Relaxed structures from a DFT study of these cases:
- an S vacancy with added F near the interface of h-BN on monolayer MoS2
- an S vacancy near the interface of h-BN on monolayer MoS2

They can include metastable forms and reference structures, such as a clean host or a free molecule. Learned potentials proposed many of the starting structures, and made any amorphous part.

A periodic cell (B126FMo26N126S51, net moment 1 μB), relaxed in r2SCAN+rVV10:
330
Lattice="11.4384 0 0 0 19.8119 0 0 0 16.3476" pbc="T T T"
S 2.443 0.701 1.543
S 10.831 1.496 1.527
S 7.758 2.21 1.535
S 4.679 2.996 1.533
S 1.643 3.8 1.458
S 9.929 4.581 1.454
S 6.874 5.294 1.518
S 3.809 6.07 1.513
S 0.72 6.835 1.508
S 9.069 7.604 1.511
S 5.997 8.353 1.523
S 2.919 9.114 1.523
S 11.271 9.88 1.524
S 8.19 10.643 1.528
S 5.115 11.401 1.532
S 2.034 12.164 1.533
S 10.387 12.929 1.533
S 7.308 13.691 1.536
S 4.233 14.453 1.541
S 1.152 15.216 1.539
S 9.505 15.975 1.533
S 6.424 16.736 1.544
S 0.284 18.268 1.535
S 8.613 19.03 1.535
S 3.349 17.498 1.552
S 5.534 19.773 1.554
Mo 11.293 3.341 2.939
Mo 0.681 0.218 3.091
Mo 9.088 0.965 3.087
Mo 5.998 1.736 3.104
Mo 2.897 2.499 3.071
Mo 8.207 4.014 3.062
Mo 5.114 4.79 3.075
Mo 2.045 5.556 3.054
Mo 10.389 6.322 3.052
Mo 7.319 7.077 3.072
Mo 4.238 7.84 3.077
Mo 1.156 8.604 3.073
Mo 9.512 9.367 3.079
Mo 6.434 10.127 3.084
Mo 3.354 10.889 3.085
Mo 0.271 11.653 3.086
Mo 8.63 12.418 3.088
Mo 5.552 13.177 3.093
Mo 2.471 13.94 3.094
Mo 10.828 14.706 3.091
Mo 7.748 15.467 3.094
Mo 4.669 16.226 3.103
Mo 1.587 16.987 3.103
Mo 9.948 17.758 3.082
Mo 6.863 18.507 3.106
Mo 3.773 19.272 3.114
F 10.759 1.224 4.41
S 2.423 0.749 4.646
S 7.794 2.249 4.638
S 4.657 3.016 4.634
S 1.545 3.757 4.592
S 9.988 4.496 4.588
S 6.886 5.29 4.621
S 3.79 6.058 4.628
S 0.714 6.815 4.612
S 9.08 7.578 4.627
S 5.999 8.342 4.633
S 2.914 9.103 4.634
S 11.272 9.867 4.635
S 8.192 10.633 4.639
S 5.114 11.392 4.643
S 2.032 12.154 4.644
S 10.388 12.923 4.644
S 7.312 13.685 4.647
S 9.51 15.981 4.644
S 0.261 18.265 4.646
S 8.635 19.021 4.646
S 4.232 14.442 4.653
S 1.147 15.206 4.652
S 6.43 16.728 4.658
S 3.344 17.491 4.664
S 5.541 19.779 4.663
B 2.224 0.551 7.939
B 11.21 1.023 7.926
N 1.134 1.494 7.921
N 10.121 1.966 7.941
B 1.407 2.909 7.924
N 2.77 3.38 7.941
B 10.393 3.381 7.948
N 0.317 3.853 7.924
B 3.042 4.796 7.938
B 0.589 5.268 7.916
N 1.952 5.739 7.909
N 10.938 6.211 7.924
B 2.224 7.155 7.924
N 3.586 7.627 7.937
B 11.211 7.627 7.933
N 1.135 8.099 7.935
N 10.122 8.57 7.948
N 7.671 9.041 7.946
N 7.671 15.645 7.942
B 7.943 17.061 7.947
N 9.305 17.532 7.948
B 0.589 18.475 7.949
N 1.951 18.947 7.943
N 10.938 19.419 7.938
B 4.676 0.079 7.984
N 8.488 0.08 7.986
N 6.038 0.551 8.016
N 3.587 1.022 7.968
B 8.76 1.495 7.99
B 6.31 1.966 8.034
B 3.859 2.438 7.979
N 7.671 2.438 8.039
N 5.22 2.909 8.027
B 7.943 3.853 8.021
B 5.493 4.324 8.012
N 9.304 4.324 7.984
N 6.854 4.795 8.026
N 4.404 5.267 7.97
B 9.576 5.739 7.959
B 7.126 6.21 7.987
B 4.675 6.682 7.956
N 8.487 6.682 7.968
N 6.037 7.154 7.965
B 8.76 8.097 7.95
B 6.309 8.569 7.952
B 3.858 9.042 7.963
B 1.407 9.514 7.984
N 5.219 9.514 7.959
N 2.769 9.986 7.999
B 10.395 9.985 7.981
N 0.318 10.457 8.015
B 7.944 10.457 7.958
B 5.491 10.929 7.976
N 9.306 10.928 7.981
B 3.04 11.401 8.033
N 6.854 11.4 7.961
N 4.402 11.872 8.016
B 9.579 12.343 8.002
B 7.126 12.815 7.967
N 10.94 12.814 8.046
B 4.674 13.287 8.011
N 8.489 13.286 7.976
N 6.036 13.758 7.973
N 3.585 14.23 8.038
B 11.212 14.229 8.036
B 8.761 14.701 7.969
B 6.308 15.173 7.958
N 10.123 15.172 7.993
B 3.857 15.644 8.002
B 1.406 16.116 8.012
N 5.219 16.117 7.964
N 2.768 16.588 7.998
B 10.394 16.588 7.972
N 0.317 17.059 7.977
B 5.492 17.532 7.962
B 3.041 18.003 7.967
N 6.854 18.005 7.957
N 4.403 18.476 7.967
B 9.577 18.948 7.955
B 7.127 19.42 7.99
B 0.591 11.871 8.05
N 1.952 12.343 8.072
B 2.223 13.758 8.062
N 1.134 14.701 8.056
B 8.491 0.079 11.246
N 2.226 0.55 11.245
B 6.039 0.55 11.249
B 3.588 1.022 11.246
N 11.214 1.022 11.236
B 1.137 1.494 11.236
N 8.763 1.494 11.238
N 6.311 1.965 11.242
B 10.124 1.966 11.233
N 3.86 2.437 11.24
B 7.673 2.437 11.237
N 1.409 2.909 11.232
B 5.222 2.909 11.24
B 2.771 3.381 11.235
N 10.397 3.381 11.227
B 0.32 3.852 11.228
N 7.946 3.852 11.233
N 5.494 4.324 11.238
B 9.307 4.324 11.23
N 3.043 4.796 11.234
B 6.856 4.796 11.236
N 0.592 5.268 11.229
B 4.405 5.267 11.237
B 1.954 5.739 11.233
N 9.58 5.739 11.231
N 7.129 6.211 11.237
B 10.941 6.211 11.232
N 4.678 6.683 11.24
B 8.49 6.683 11.236
N 2.227 7.154 11.238
B 6.039 7.154 11.241
B 3.588 7.626 11.242
N 11.214 7.626 11.238
B 1.137 8.098 11.241
N 8.763 8.098 11.242
N 6.312 8.569 11.247
B 10.124 8.569 11.243
N 3.861 9.041 11.248
B 7.673 9.041 11.248
N 1.409 9.513 11.248
N 9.58 18.947 11.25
B 10.942 19.419 11.246
N 4.677 0.079 11.253
B 5.222 9.513 11.251
B 2.771 9.984 11.252
N 10.397 9.985 11.25
B 0.32 10.456 11.252
N 7.946 10.456 11.254
N 5.495 10.928 11.257
B 9.307 10.928 11.255
N 3.044 11.399 11.258
B 6.856 11.399 11.258
N 0.592 11.871 11.259
B 4.405 11.871 11.26
B 1.954 12.343 11.261
N 9.579 12.343 11.261
N 7.129 12.815 11.263
B 10.941 12.815 11.261
N 4.678 13.287 11.264
B 8.49 13.286 11.263
N 2.227 13.758 11.264
B 6.039 13.758 11.265
B 3.588 14.23 11.265
N 11.214 14.23 11.264
B 1.137 14.702 11.264
N 8.763 14.702 11.265
N 6.312 15.174 11.267
B 10.124 15.173 11.264
N 3.861 15.646 11.266
B 7.673 15.645 11.265
N 1.41 16.117 11.263
B 5.222 16.117 11.266
B 2.771 16.589 11.263
N 10.397 16.589 11.261
B 0.32 17.06 11.259
N 7.946 17.06 11.262
N 5.495 17.532 11.263
B 9.308 17.532 11.258
N 3.044 18.004 11.259
B 6.856 18.004 11.26
N 0.593 18.476 11.252
B 4.405 18.476 11.259
B 1.954 18.947 11.252
N 7.129 19.419 11.253
N 7.675 2.438 14.437
B 7.947 3.853 14.439
N 6.858 4.796 14.447
N 1.956 12.344 14.45
B 4.68 0.08 14.531
N 8.492 0.081 14.509
B 2.229 0.552 14.549
N 6.042 0.552 14.499
N 3.591 1.023 14.529
B 11.215 1.024 14.528
N 1.139 1.495 14.542
B 8.764 1.496 14.473
B 6.314 1.967 14.46
N 10.126 1.967 14.487
B 3.864 2.438 14.502
B 1.412 2.91 14.529
N 5.225 2.909 14.46
N 2.774 3.381 14.518
B 10.398 3.382 14.486
N 0.321 3.853 14.522
B 5.497 4.324 14.466
N 9.308 4.325 14.456
B 3.046 4.796 14.526
B 0.594 5.268 14.538
N 4.408 5.267 14.505
B 9.581 5.739 14.497
B 7.13 6.21 14.49
N 10.943 6.212 14.534
B 4.68 6.683 14.526
N 8.492 6.683 14.505
N 6.041 7.154 14.521
N 3.591 7.627 14.547
B 11.216 7.627 14.541
N 1.139 8.1 14.544
B 8.765 8.098 14.535
B 6.313 8.57 14.543
N 10.127 8.57 14.538
B 3.862 9.043 14.533
B 1.412 9.515 14.511
N 5.224 9.514 14.543
N 2.773 9.987 14.503
B 10.4 9.986 14.52
N 0.323 10.458 14.489
B 5.496 10.93 14.537
N 9.31 10.929 14.53
B 3.045 11.401 14.482
B 0.595 11.872 14.466
N 4.406 11.873 14.505
B 9.583 12.344 14.52
N 10.944 12.815 14.478
B 4.678 13.288 14.519
B 2.228 13.759 14.469
N 3.589 14.231 14.497
B 11.216 14.23 14.492
N 1.139 14.702 14.477
N 10.127 15.173 14.536
B 3.861 15.645 14.536
B 1.411 16.116 14.518
N 2.772 16.589 14.537
N 0.322 17.06 14.543
B 9.581 18.949 14.543
B 7.131 19.421 14.526
N 10.943 19.421 14.546
N 1.956 5.74 14.554
B 2.229 7.155 14.551
N 7.675 9.041 14.551
B 7.948 10.457 14.551
N 6.858 11.401 14.556
B 7.13 12.816 14.559
N 8.493 13.287 14.553
N 6.04 13.759 14.559
B 8.765 14.702 14.562
B 6.313 15.174 14.578
N 7.675 15.646 14.592
N 5.223 16.118 14.574
B 10.399 16.589 14.551
B 7.948 17.061 14.581
B 5.496 17.533 14.572
N 9.31 17.533 14.57
B 3.045 18.004 14.557
N 6.859 18.006 14.572
B 0.594 18.476 14.554
N 4.407 18.477 14.562
N 1.956 18.948 14.561

A periodic cell (B126FMo26N126S51, net moment 1 μB), relaxed in r2SCAN+rVV10:
330
Lattice="11.4384 0 0 0 19.8119 0 0 0 16.3476" pbc="T T T"
S 2.467 0.679 1.454
S 10.782 1.433 1.515
S 7.694 2.186 1.515
S 4.605 2.97 1.52
S 1.495 3.737 1.529
S 9.911 4.492 1.522
S 6.807 5.254 1.525
S 3.714 6.011 1.54
S 0.651 6.776 1.543
S 9.012 7.539 1.537
S 5.926 8.297 1.54
S 2.849 9.056 1.543
S 11.211 9.82 1.542
S 8.13 10.584 1.541
S 5.054 11.344 1.541
S 1.976 12.102 1.539
S 10.33 12.869 1.535
S 7.255 13.636 1.537
S 4.183 14.394 1.533
S 1.1 15.141 1.519
S 9.451 15.924 1.524
S 6.387 16.693 1.532
S 3.31 17.437 1.514
S 0.22 18.154 1.454
S 8.57 19.001 1.525
S 5.512 19.727 1.518
Mo 0.709 0.121 2.936
Mo 9.022 0.959 3.074
Mo 5.928 1.696 3.077
Mo 2.832 2.453 3.061
Mo 11.185 3.207 3.077
Mo 8.137 3.973 3.068
Mo 5.045 4.739 3.083
Mo 1.956 5.495 3.101
Mo 10.328 6.266 3.095
Mo 7.25 7.025 3.09
Mo 4.166 7.784 3.096
Mo 1.09 8.55 3.1
Mo 9.45 9.314 3.096
Mo 6.371 10.074 3.096
Mo 3.293 10.836 3.098
Mo 0.213 11.602 3.095
Mo 8.573 12.367 3.093
Mo 5.498 13.127 3.093
Mo 2.418 13.888 3.088
Mo 10.777 14.656 3.081
Mo 7.699 15.42 3.087
Mo 4.624 16.179 3.082
Mo 1.536 16.93 3.057
Mo 9.901 17.719 3.062
Mo 6.826 18.474 3.091
Mo 3.744 19.227 3.058
F 10.569 1.633 4.398
S 2.357 0.674 4.588
S 7.696 2.2 4.627
S 4.588 2.957 4.626
S 1.501 3.686 4.634
S 9.889 4.474 4.634
S 6.814 5.237 4.635
S 3.725 6 4.647
S 9.007 7.536 4.649
S 5.93 8.292 4.649
S 8.131 10.588 4.65
S 1.974 12.112 4.649
S 10.332 12.883 4.645
S 7.258 13.643 4.647
S 4.179 14.405 4.643
S 1.096 15.174 4.634
S 9.463 15.945 4.629
S 6.382 16.694 4.641
S 3.291 17.455 4.618
S 0.222 18.263 4.588
S 8.611 18.999 4.63
S 5.484 19.735 4.636
S 0.646 6.771 4.656
S 2.852 9.056 4.654
S 11.208 9.824 4.653
S 5.056 11.348 4.651
B 2.244 0.566 7.917
N 3.606 1.038 7.943
B 11.23 1.038 7.913
N 1.154 1.51 7.909
N 10.141 1.982 7.941
B 1.426 2.925 7.928
N 2.789 3.396 7.944
N 0.336 3.868 7.942
B 0.609 5.283 7.943
N 1.971 5.755 7.931
B 2.244 7.17 7.944
B 6.328 15.189 7.949
N 7.69 15.66 7.927
B 10.414 16.603 7.949
B 7.963 17.076 7.924
B 5.511 17.547 7.939
N 9.325 17.547 7.923
B 3.06 18.018 7.942
N 6.873 18.02 7.93
B 0.609 18.49 7.923
N 4.422 18.491 7.939
N 1.971 18.962 7.919
B 9.597 18.963 7.93
N 10.958 19.435 7.913
B 4.695 0.094 7.955
N 8.507 0.095 7.963
N 6.057 0.567 7.987
B 8.78 1.51 7.981
B 6.329 1.981 8.018
B 3.879 2.453 7.968
N 7.691 2.453 8.033
N 5.24 2.924 8.017
B 10.413 3.396 7.965
B 7.962 3.867 8.036
B 5.512 4.339 8.02
N 9.323 4.339 8.012
B 3.061 4.811 7.953
N 6.873 4.81 8.044
N 4.423 5.282 7.985
B 9.596 5.754 7.993
B 7.145 6.225 8.014
N 10.957 6.226 7.957
B 4.695 6.697 7.976
N 8.506 6.697 8.001
N 6.056 7.169 7.99
N 3.606 7.642 7.955
B 11.23 7.642 7.958
N 1.154 8.114 7.953
B 8.779 8.113 7.976
B 6.328 8.585 7.973
N 10.141 8.585 7.968
B 3.877 9.058 7.978
N 7.69 9.056 7.966
B 1.427 9.53 7.995
N 5.239 9.529 7.975
N 2.788 10.002 8.008
B 10.415 10.001 7.989
N 0.338 10.473 8.019
B 7.963 10.472 7.968
B 5.511 10.945 7.987
N 9.325 10.944 7.984
B 3.06 11.417 8.039
N 6.873 11.416 7.969
B 0.61 11.888 8.049
N 4.421 11.888 8.024
B 9.598 12.359 7.998
B 7.145 12.831 7.968
N 10.959 12.83 8.039
B 4.693 13.303 8.014
N 8.508 13.302 7.97
N 6.055 13.774 7.974
N 3.604 14.246 8.037
B 11.231 14.245 8.024
N 1.154 14.717 8.045
B 8.78 14.717 7.956
N 10.142 15.188 7.977
B 3.876 15.66 7.992
B 1.426 16.131 7.994
N 5.238 16.132 7.952
N 2.787 16.603 7.98
N 0.337 17.075 7.953
B 7.146 19.435 7.962
N 1.971 12.359 8.072
B 2.243 13.774 8.058
N 4.695 0.094 11.232
B 8.508 0.094 11.228
N 2.244 0.566 11.226
B 6.057 0.566 11.232
B 3.606 1.038 11.231
N 11.232 1.037 11.223
B 1.155 1.509 11.226
N 8.781 1.509 11.228
N 6.33 1.981 11.234
B 10.143 1.981 11.228
N 3.878 2.453 11.235
B 7.691 2.453 11.234
N 1.427 2.924 11.233
B 5.24 2.924 11.239
B 2.789 3.396 11.238
N 10.415 3.396 11.234
B 0.338 3.868 11.238
N 7.964 3.868 11.241
N 5.512 4.34 11.246
B 9.325 4.34 11.241
N 3.061 4.811 11.248
B 6.874 4.811 11.248
N 0.611 5.283 11.248
B 10.142 15.189 11.248
N 3.879 15.661 11.248
B 7.691 15.661 11.248
N 1.428 16.133 11.242
B 5.24 16.132 11.246
B 2.789 16.604 11.241
N 10.415 16.604 11.238
B 0.338 17.076 11.235
N 7.964 17.076 11.24
N 5.513 17.548 11.239
B 9.326 17.547 11.235
N 3.062 18.019 11.234
B 6.874 18.019 11.237
N 0.611 18.491 11.227
B 4.423 18.491 11.234
B 1.972 18.963 11.228
N 9.598 18.962 11.228
N 7.147 19.434 11.232
B 10.96 19.434 11.225
B 4.423 5.283 11.252
B 1.972 5.755 11.252
N 9.598 5.755 11.251
N 7.147 6.227 11.256
B 10.96 6.226 11.253
N 4.696 6.698 11.26
B 8.508 6.698 11.257
N 2.245 7.17 11.261
B 6.057 7.17 11.261
B 3.606 7.642 11.263
N 11.232 7.642 11.261
B 1.155 8.113 11.263
N 8.781 8.113 11.263
N 6.33 8.585 11.266
B 10.142 8.585 11.264
N 3.879 9.056 11.267
B 7.691 9.057 11.266
N 1.427 9.528 11.267
B 5.24 9.528 11.267
B 2.789 10 11.267
N 10.415 10 11.266
B 0.338 10.472 11.266
N 7.964 10.472 11.267
N 5.513 10.943 11.267
B 9.325 10.944 11.265
N 3.062 11.415 11.266
B 6.874 11.415 11.265
N 0.61 11.887 11.264
B 4.423 11.887 11.265
B 1.972 12.359 11.262
N 9.597 12.359 11.262
N 7.147 12.83 11.262
B 10.959 12.83 11.26
N 4.696 13.302 11.26
B 8.508 13.302 11.259
N 2.245 13.774 11.256
B 6.057 13.774 11.258
B 3.606 14.246 11.255
N 11.232 14.246 11.253
B 1.155 14.717 11.25
N 8.78 14.717 11.252
N 6.33 15.189 11.251
N 7.691 2.454 14.431
B 7.963 3.869 14.444
B 4.696 0.096 14.508
N 8.508 0.097 14.494
B 2.245 0.567 14.525
N 6.058 0.568 14.482
N 3.607 1.039 14.506
B 11.231 1.039 14.51
N 1.155 1.511 14.528
B 8.78 1.511 14.462
B 6.33 1.982 14.453
N 10.142 1.983 14.475
B 3.88 2.453 14.501
B 1.427 2.926 14.533
N 5.241 2.925 14.463
N 2.789 3.397 14.535
B 10.413 3.397 14.488
N 0.337 3.869 14.53
B 5.513 4.34 14.478
N 9.324 4.341 14.468
B 3.062 4.811 14.55
N 6.874 4.812 14.457
N 4.424 5.283 14.527
B 9.596 5.755 14.512
B 7.146 6.226 14.503
B 4.696 6.698 14.549
N 8.507 6.698 14.52
N 6.057 7.17 14.538
B 1.428 9.531 14.542
N 2.789 10.002 14.53
B 10.415 10.002 14.546
N 0.339 10.474 14.517
B 5.512 10.946 14.549
N 9.326 10.945 14.55
B 3.061 11.418 14.495
B 0.611 11.888 14.48
N 4.422 11.889 14.51
N 1.972 12.36 14.456
B 9.599 12.36 14.529
N 10.96 12.831 14.482
B 4.694 13.304 14.51
B 2.244 13.775 14.455
N 6.056 13.775 14.547
N 3.605 14.247 14.476
B 11.232 14.246 14.479
N 1.155 14.718 14.451
B 8.781 14.718 14.55
N 10.143 15.189 14.517
B 3.877 15.661 14.506
B 1.427 16.132 14.48
N 5.239 16.134 14.547
N 2.788 16.604 14.497
B 10.415 16.604 14.523
N 0.338 17.076 14.5
B 5.512 17.549 14.547
N 9.326 17.549 14.549
B 3.061 18.019 14.522
B 0.61 18.491 14.519
N 4.423 18.492 14.532
N 1.972 18.963 14.527
B 9.597 18.965 14.523
B 7.147 19.437 14.509
N 10.959 19.436 14.521
B 0.609 5.284 14.557
N 1.972 5.755 14.581
N 10.958 6.227 14.555
B 2.244 7.171 14.582
N 3.606 7.643 14.576
B 11.231 7.643 14.569
N 1.155 8.115 14.579
B 8.78 8.114 14.554
B 6.329 8.585 14.561
N 10.142 8.586 14.564
B 3.878 9.059 14.558
N 7.691 9.057 14.569
N 5.24 9.53 14.562
B 7.964 10.473 14.567
N 6.874 11.417 14.565
B 7.146 12.832 14.558
N 8.509 13.303 14.552
B 6.329 15.19 14.559
N 7.691 15.662 14.574
B 7.964 17.077 14.562
N 6.874 18.021 14.553

A periodic cell (B126FMo26N126S51, charge -1), relaxed in r2SCAN+rVV10:
330
Lattice="11.4384 0 0 0 19.8119 0 0 0 16.3476" pbc="T T T"
S 2.473 0.898 1.438
S 0.216 18.365 1.437
S 5.518 0.137 1.514
S 10.769 1.66 1.512
S 7.705 2.409 1.532
S 4.601 3.195 1.513
S 1.469 3.944 1.547
S 9.902 4.696 1.546
S 6.793 5.474 1.531
S 8.992 7.755 1.542
S 5.905 8.51 1.546
S 2.831 9.268 1.549
S 11.194 10.032 1.547
S 8.111 10.799 1.542
S 5.038 11.56 1.543
S 1.962 12.318 1.54
S 10.317 13.081 1.532
S 7.243 13.853 1.535
S 4.175 14.613 1.531
S 1.093 15.355 1.51
S 9.444 16.137 1.514
S 6.388 16.922 1.534
S 3.309 17.654 1.504
S 8.578 19.238 1.539
S 3.689 6.22 1.551
S 0.634 6.984 1.553
Mo 0.699 0.351 2.886
Mo 2.833 2.658 3.049
Mo 1.532 17.146 3.04
Mo 9.911 17.928 3.048
Mo 3.744 19.445 3.043
Mo 9.046 1.197 3.107
Mo 5.917 1.919 3.073
Mo 11.162 3.39 3.113
Mo 8.117 4.202 3.082
Mo 5.032 4.957 3.088
Mo 1.932 5.703 3.114
Mo 10.309 6.491 3.101
Mo 7.231 7.244 3.096
Mo 4.146 7.998 3.103
Mo 1.072 8.762 3.107
Mo 9.43 9.531 3.099
Mo 6.353 10.291 3.099
Mo 3.277 11.052 3.1
Mo 0.198 11.817 3.094
Mo 8.559 12.582 3.091
Mo 5.486 13.345 3.092
Mo 2.407 14.106 3.084
Mo 10.767 14.87 3.072
Mo 7.695 15.636 3.083
Mo 4.621 16.398 3.074
Mo 6.828 18.704 3.095
S 5.474 0.148 4.634
S 2.327 0.888 4.569
F 10.422 1.976 4.563
S 7.67 2.427 4.632
S 4.575 3.171 4.623
S 1.499 3.874 4.648
S 9.87 4.705 4.643
S 6.793 5.461 4.646
S 1.959 12.334 4.648
S 10.32 13.103 4.64
S 7.248 13.863 4.643
S 4.169 14.629 4.638
S 1.085 15.398 4.626
S 9.463 16.163 4.619
S 6.379 16.916 4.636
S 3.282 17.677 4.603
S 0.221 18.51 4.566
S 8.63 19.211 4.638
S 3.705 6.21 4.653
S 0.626 6.983 4.666
S 8.985 7.757 4.655
S 5.91 8.509 4.653
S 2.834 9.272 4.659
S 11.189 10.042 4.655
S 8.113 10.807 4.651
S 5.04 11.568 4.652
B 2.246 0.498 7.914
N 3.609 0.969 7.947
B 11.233 0.97 7.929
N 1.157 1.441 7.919
B 1.429 2.855 7.93
N 2.792 3.327 7.943
B 3.064 4.741 7.947
B 0.611 5.213 7.948
N 1.974 5.686 7.939
B 8.783 14.648 7.937
B 6.331 15.12 7.94
N 7.693 15.591 7.921
N 5.241 16.063 7.944
B 10.417 16.535 7.933
N 0.34 17.006 7.931
B 7.966 17.008 7.933
B 5.515 17.479 7.942
N 9.327 17.479 7.935
B 3.063 17.951 7.924
B 0.612 18.423 7.913
N 4.426 18.422 7.941
N 1.974 18.894 7.909
N 10.961 19.366 7.931
B 4.699 0.026 7.962
N 8.511 0.026 8.001
N 6.06 0.497 8.012
B 8.783 1.441 8.006
B 6.333 1.912 8.029
N 10.143 1.913 7.968
B 3.881 2.383 7.964
N 7.694 2.384 8.05
N 5.243 2.855 8.014
B 10.416 3.326 7.972
N 0.339 3.799 7.951
B 7.965 3.797 8.032
B 5.515 4.269 8.004
N 9.326 4.27 8.013
N 6.876 4.741 8.027
N 4.426 5.213 7.972
B 9.599 5.684 7.987
B 7.148 6.156 7.994
N 10.96 6.157 7.965
B 4.697 6.629 7.971
N 8.509 6.628 7.988
B 2.246 7.101 7.964
N 6.059 7.101 7.979
N 3.608 7.574 7.976
B 11.234 7.572 7.975
N 1.157 8.046 7.988
B 8.782 8.043 7.973
B 6.33 8.516 7.975
N 10.145 8.516 7.983
B 3.88 8.989 8.006
N 7.693 8.988 7.969
B 1.429 9.46 8.029
N 5.241 9.46 7.999
N 2.791 9.932 8.049
B 10.418 9.931 8.003
N 0.341 10.403 8.045
B 7.965 10.403 7.972
B 5.513 10.876 8.004
N 9.328 10.874 7.989
N 6.875 11.347 7.978
N 4.424 11.819 8.042
B 9.601 12.29 7.988
B 7.148 12.762 7.963
N 10.962 12.761 8.025
B 4.696 13.234 8.011
N 8.51 13.232 7.955
B 2.245 13.705 8.041
N 6.057 13.705 7.968
N 3.607 14.176 8.021
B 11.234 14.176 7.996
N 1.157 14.647 8.013
N 10.145 15.119 7.95
B 3.879 15.591 7.969
B 1.429 16.063 7.96
N 2.79 16.534 7.951
N 6.877 17.951 7.955
B 9.6 18.895 7.951
B 7.15 19.367 7.99
B 3.063 11.347 8.062
B 0.613 11.818 8.054
N 1.973 12.29 8.079
N 4.698 0.026 11.228
B 8.511 0.026 11.227
N 2.247 0.498 11.223
B 6.059 0.498 11.231
B 3.608 0.97 11.229
N 11.234 0.97 11.223
B 1.157 1.441 11.226
N 8.783 1.441 11.23
N 6.332 1.913 11.236
B 10.145 1.913 11.23
N 3.881 2.385 11.237
B 7.694 2.385 11.237
N 1.43 2.857 11.236
B 5.242 2.856 11.242
B 2.791 3.328 11.242
N 10.417 3.328 11.239
B 0.34 3.8 11.243
N 7.966 3.8 11.246
B 9.328 4.271 11.247
B 3.609 14.178 11.248
N 11.234 14.178 11.246
B 1.158 14.65 11.243
N 8.783 14.649 11.245
N 6.332 15.121 11.245
B 10.145 15.121 11.24
N 3.881 15.593 11.239
B 7.694 15.593 11.241
N 1.43 16.065 11.233
B 5.242 16.065 11.238
B 2.791 16.537 11.232
N 10.417 16.536 11.231
B 0.341 17.008 11.227
N 7.966 17.008 11.233
N 5.515 17.48 11.232
B 9.328 17.48 11.229
N 3.064 17.951 11.226
B 6.877 17.952 11.231
N 0.613 18.423 11.221
B 4.425 18.423 11.228
B 1.974 18.895 11.222
N 9.6 18.895 11.224
N 7.149 19.366 11.229
B 10.962 19.366 11.221
N 5.515 4.272 11.252
N 3.064 4.743 11.254
B 6.877 4.743 11.254
N 0.613 5.215 11.255
B 4.426 5.215 11.258
B 1.974 5.686 11.26
N 9.6 5.687 11.258
N 7.149 6.159 11.264
B 10.962 6.158 11.261
N 4.698 6.63 11.267
B 8.511 6.63 11.264
N 2.247 7.102 11.269
B 6.06 7.102 11.268
B 3.609 7.574 11.27
N 11.234 7.574 11.269
B 1.157 8.045 11.27
N 8.783 8.046 11.27
N 6.332 8.517 11.272
B 10.145 8.517 11.27
N 3.881 8.989 11.272
B 7.694 8.989 11.271
N 1.43 9.46 11.271
B 5.243 9.46 11.271
B 2.792 9.932 11.27
N 10.417 9.932 11.27
B 0.34 10.404 11.268
N 7.966 10.404 11.269
N 5.515 10.876 11.268
B 9.328 10.876 11.266
N 3.064 11.347 11.265
B 6.877 11.348 11.265
N 0.613 11.819 11.262
B 4.426 11.819 11.263
B 1.974 12.291 11.259
N 9.6 12.291 11.259
N 7.149 12.763 11.258
B 10.962 12.763 11.256
N 4.698 13.234 11.255
B 8.511 13.235 11.254
N 2.247 13.706 11.25
B 6.06 13.706 11.253
B 8.783 1.444 14.439
B 6.333 1.914 14.445
N 7.694 2.386 14.423
N 1.975 12.292 14.443
B 4.699 0.028 14.489
N 8.511 0.029 14.454
B 2.248 0.5 14.519
N 6.061 0.5 14.452
N 3.61 0.971 14.493
B 11.233 0.972 14.491
N 1.157 1.443 14.516
N 10.144 1.915 14.452
B 3.882 2.385 14.506
B 1.429 2.857 14.537
N 5.244 2.857 14.472
N 2.792 3.329 14.546
B 10.416 3.329 14.49
N 0.339 3.801 14.534
B 7.966 3.8 14.462
B 5.516 4.271 14.506
N 9.327 4.273 14.483
N 6.877 4.744 14.489
B 9.599 5.686 14.535
B 7.149 6.158 14.537
N 8.51 6.63 14.548
B 3.881 8.991 14.54
B 1.43 9.462 14.517
N 5.242 9.463 14.546
N 2.792 9.934 14.497
B 10.418 9.934 14.538
N 0.341 10.405 14.495
B 5.514 10.878 14.533
N 9.329 10.877 14.546
B 3.064 11.349 14.473
B 0.614 11.82 14.471
N 4.425 11.821 14.489
B 9.601 12.292 14.532
N 10.963 12.763 14.486
B 4.697 13.236 14.504
B 2.246 13.707 14.459
N 6.058 13.707 14.543
N 3.608 14.179 14.478
B 11.235 14.179 14.493
N 1.157 14.65 14.466
N 10.146 15.122 14.528
B 3.88 15.594 14.512
B 1.429 16.065 14.496
N 5.242 16.066 14.541
N 2.791 16.537 14.508
B 10.418 16.538 14.525
N 0.341 17.009 14.507
B 7.966 17.011 14.543
B 5.515 17.482 14.53
N 9.328 17.482 14.527
B 3.064 17.953 14.523
N 6.878 17.954 14.518
B 0.612 18.425 14.517
N 4.426 18.425 14.514
N 1.975 18.896 14.522
B 9.6 18.898 14.494
B 7.15 19.369 14.475
N 10.962 19.369 14.496
B 3.064 4.743 14.568
B 0.612 5.215 14.568
N 4.426 5.215 14.554
N 1.975 5.688 14.588
N 10.961 6.159 14.565
B 4.698 6.631 14.567
B 2.247 7.103 14.577
N 6.06 7.103 14.562
N 3.609 7.576 14.57
B 11.234 7.574 14.567
N 1.158 8.048 14.559
B 8.783 8.046 14.57
B 6.332 8.518 14.569
N 10.145 8.518 14.562
N 7.694 8.99 14.576
B 7.966 10.406 14.566
N 6.876 11.349 14.555
B 7.149 12.764 14.557
N 8.511 13.235 14.556
B 8.784 14.651 14.556
B 6.331 15.123 14.556
N 7.694 15.595 14.567
